DFT results

We ran r2SCAN+rVV10 on H2O on the bare copper (110) surface (0.93 intact molecules per nm²) and found that its shortest bond length between an O atom of the adsorbate and an Cu atom of the surface is 2.12 Å and its largest Δr(O–H) upon adsorption is 0.010 Å.